hybrid DFT (HSE06) gives SrCo2N2 in No. 140 a calculated energy separation between the highest filled and lowest empty states of 0.000 eV.